Simulation summary

Task: estimate the HISS result for a (110) slab of Fe5Co3PdNi (P4mm, No. 99) (t_film = 5.7 Å).
Answer: calculated energy gap 0.0 eV